- TaTmC<sub>2</sub> (space group R-3m, #166): r²SCAN shear modulus 177 GPa, Young's modulus 424 GPa
- TaPtSi (space group Pnma): r²SCAN formation energy -0.75 eV/atom
- ScGeSe3 (space group Cmc21): HSE06+D3 calculated band gap 0.00 eV
- Cu<sub>3</sub>RbO<sub>2</sub> (space group P-3m1, #164): r²SCAN (remark: without LO-TO splitting) highest zone-center phonon frequency 631 cm-1